Formula; Symmetry; Case; Theory; Remark; E_f [eV]
TaBSe; R-3m; neutral Ta interstitial, 24-atom cell, from the pure elements; optB88-vdW; doubtful: it includes the strain energy of another functional's geometry; 4.05
tetragonal TiAl3N4; I4/mmm; neutral aluminum on the titanium site (Al_Ti), 40-atom cell, μi = μi(pure element); PET-OMat-S (machine-learned potential); -; -0.13
Ba6PdAg5; C2/m; neutral Pd interstitial, 36-atom cell, from the pure elements; r2SCAN+D3(BJ)-ATM; -; -0.22
rhombohedral InGaAl2P4; R3m; neutral aluminum monovacancy (V_Al) (site 2 of 2), 32-atom cell, μi = μi(pure element); LDA; doubtful: it includes the strain energy of another functional's geometry; 4.93
Mg3AgIn12; P4/mmm; neutral In vacancy (site 1 of 5), 32-atom cell, from the pure elements; PBEsol; -; 0.55
trigonal AcHgO6I; P312; neutral native iodine interstitial (I_i), 27-atom cell, μi = μi(pure element); mBEEF; doubtful: it includes the strain energy of another functional's geometry; 3.95
monoclinic Cd2Hg3Te5; Cm; neutral cadmium monovacancy (V_Cd), 30-atom cell, μi = μi(pure element); rev-vdW-DF2; doubtful; 2.01
Rh2AsBi; P21/c; neutral Bi vacancy, 32-atom cell, from the pure elements; PBEsol; -; 2.25
Cd3HgZn2Te6; P3m1; neutral Hg-on-Te antisite (site 4 of 6), 36-atom cell, from the pure elements; PET-OMat-S (machine-learned potential); -; 2.35
orthorhombic SnGeSi6; Amm2; neutral germanium monovacancy (V_Ge), 64-atom cell, μi = μi(pure element); PBEsol; doubtful; 2.98
trigonal Mg3Y3AuCu2; P31m; neutral copper monovacancy (V_Cu), 27-atom cell, μi = μi(pure element); HSE06; doubtful: it includes the strain energy of another functional's geometry; 1.02
alpha-uranium trioxide; P-3m1; neutral uranium monovacancy (V_U), O-rich environment, 36 atoms per supercell; HSE06; doubtful: it includes the strain energy of another functional's geometry; 8.46